- Sr2CuWO6 (#87), (100) facet, 10.7 Å thick: hybrid DFT (HSE06) theoretical band gap 2.09 eV